First-principles data

- AlClF2 adsorbed on Al/Ru-terminated RuAl(110): rev-vdW-DF2 (remark: some starts fell apart, so it may be short-lived) shortest bond from adsorbate Al to surface Ru 2.53 Å, shortest bond from adsorbate Al to surface Al 2.77 Å, shortest bond from adsorbate Cl to surface Ru 2.52 Å, shortest bond from adsorbate F to surface Al 1.95 Å, Al-Cl bond length within the adsorbate 2.25 Å, longest Al-F bond length within the adsorbate 1.81 Å